Calculated properties

Within an optimally tuned hybrid, orthorhombic P4ON6 (Pnnm, no. 58) is found to have a theoretical band gap of 7.3 eV.
orthorhombic ZnGa2GeN4 (Pmn2_1, no. 31) (start: r²SCAN, carriers: holes) was studied in G₀W₀@r2SCAN, where its hole mass by G0W0, in the lightest direction equals 1.25 mₑ, its hole mass by G0W0, in the heaviest direction equals 1.67 mₑ, its assured density-of-states mass of the holes by G0W0 equals 2.11 mₑ, its complexity factor of the holes by G0W0 equals 1.7 and its assured complexity factor of the holes by G0W0 equals 1.7.
Within DFT (r2SCAN), monoclinic ScCrVSe4 (Cm, no. 8) is found to have a formation energy of -1.3 eV/atom.
Within r2SCAN+rVV10, Te2SO7 (Pmn21) is found to have a lattice thermal conductivity along a at 300 K by the Boltzmann equation in r2SCAN of 1.62 W/(m K), a lattice thermal conductivity along b at 300 K by the Boltzmann equation in r2SCAN of 1.50 W/(m K), a lattice thermal conductivity along c at 300 K by the Boltzmann equation in r2SCAN of 2.08 W/(m K), a free path beyond which half of the heat is carried at 300 K by the Boltzmann equation in r2SCAN of 15.6 nm, a mean lattice thermal conductivity with one isotope of each element at 300 K by the Boltzmann equation in r2SCAN of 1.74 W/(m K) and a share of the heat-carrying phonons' scattering that is by four-phonon collisions at 300 K by the Boltzmann equation in r2SCAN of 15.0 %.
Within r2SCAN with independent particles and HSE06's gap, trigonal K3Lu(PO4)2 (P-3, no. 147) (gap: HSE06, wavelength: 589, thickness: 500) is found to have a spread of the onset of absorption between polarisations of 0.13 eV, an absorption coefficient at 589 nm of 0.00 per μm, a limiting solar efficiency of a film 500 nm thick of 0.0 %, an electronic permittivity by independent particles of 2.60 and a Abbe number of 72.5.
Within Meep, on r2SCAN, 413 MAX phase AlTi4N3 is found to have a wire-grid extinction ratio at 365 nm of 19.0 dB and a wire-grid transmittance at 365 nm of 63 %.
Within ensemble Monte Carlo (on r2SCAN's valleys corrected by HSE06, with an input set by hand), tetragonal Zn3BeS4 (I-42m, no. 121) (bands: hse06, direction: fastest, kelvin: 300, field: 100, length: 50, height: 1.0) (remark: with an input chosen by hand) is found to have a maximum drift velocity of electrons of 1.90 10⁷ cm/s, a field at which electrons reach 90% of their maximum velocity of 77 kV/cm, a field at the electrons' peak velocity of 100 kV/cm, a fall of the electrons' velocity between the field of its maximum and twice that field of 28 %, a drift velocity of electrons at 100 kV/cm of 1.90 10⁷ cm/s and a mean energy of electrons at 100 kV/cm of 0.382 eV.
Within r2SCAN, for the best-conducting or the mean polarisation, monoclinic BaCaAg (P2_1/c, no. 14) is found to have an energy of the lowest plasmon for the best-conducting or the mean polarisation of 4.21 eV.